Computed values

A Mo atom (bonded to 6 F) of intact adsorbed MoF6 on NiSi(010) (clean surface, Pnma indexing, b = shortest axis) (at a coverage of 0.89/nm²) was studied in r2SCAN+rVV10 (remark: the thin slab distorts; the surface is metastable, as it has a lower form; partly dissociated, with a bond stretched by over 18%; at best metastable, as a reacted form is lower), where its minimum Mo–F bond length equals 1.86 Å, its maximum Mo–F bond length equals 2.24 Å and its vertical position with respect to the top non-H surface atom prior to adsorption equals 3.0 Å.

A Mo atom (in F5Mo; bonded to 5 F, and to O of the surface) of reacted MoF6 (split into F5Mo (on O and Ti) and F (on Ti)) on clean (101) face of TiO2 in the anatase structure (at a coverage of 0.86/nm²) was studied in r2SCAN+rVV10 (remark: other products may be lower), where its minimum Mo–F bond length equals 1.81 Å, its maximum Mo–F bond length equals 1.98 Å, its bond length between adsorbate Mo and surface O equals 1.73 Å and its vertical position with respect to the top non-H surface atom prior to adsorption equals 1.9 Å.

A Mo atom (bonded to 6 F, and to O of the surface) of intact adsorbed MoF6 on bare monoclinic HfO2(-111) (coverage 0.76 per nm²) was studied in r2SCAN+rVV10 (remark: at best metastable, as a reacted form is lower), where its minimum Mo–F bond length equals 1.81 Å, its maximum Mo–F bond length equals 2.11 Å, its bond length between adsorbate Mo and surface O equals 1.84 Å and its vertical position with respect to the top non-H surface atom prior to adsorption equals 1.5 Å.

A Mo atom (in F4H2MoN; bonded to 4 F and N, and to N of the surface) of the adsorbed product of the step N-MoF5* + NH3 → N-MoF4(NH2)* + HF (earlier: MoF6 binds at N-H and loses F as HF) on (0001) surface of β-Si3N4 with NH2 and NH coverages of 6.0 and 6.0 nm⁻² (at a coverage of 0.67/nm²) was studied in r2SCAN+rVV10 (remark: the product may have lower forms), where its minimum Mo–F bond length equals 1.91 Å, its maximum Mo–F bond length equals 1.98 Å, its length of the Mo–N bond equals 1.93 Å, its bond length between adsorbate Mo and surface N equals 1.77 Å and its vertical position with respect to the top non-H surface atom prior to adsorption equals 1.5 Å.